We ran r2SCAN with semicore states on a Ga atom (bonded to 4 O at 1.80 to 1.89 Å) in a-InGaZnO4 at a low density of 4.75 g/cm³ (defect-free, quenched sample 3) (remark: such values missed their lab check; a learned potential made the glass) and found that its quadrupole coupling C_Q of ⁷¹Ga is 26.4 MHz.